Computed values

With HSE06 on r2SCAN geometries, we obtain for an O atom (bonded to 1 In, 1 Ga and 1 Zn; 3.37 Å from the defect) at an O vacancy (charge 0; the missing O was bonded to 1 In and 3 Zn; nearest metals Zn at 1.8 Å, In at 1.9 Å, Zn at 2.3 Å and Zn at 2.7 Å) in low-density a-InGaZnO₄ model with ρ = 5.24 g·cm⁻³ (remark: such values missed their lab check; a learned potential made the glass) a ¹⁷O quadrupole coupling C_Q (eQV_zz/h) of 5.59 MHz.